Task: estimate the r2SCAN+rVV10 result for monoclinic DyS4SmTl2 (P2/m).
Answer: volume 26.2 Å³ per atom

Q: What does r2SCAN give for Sc3Ni4Si4 (Immm)?
A: The volume is 14.5 Å³ per atom.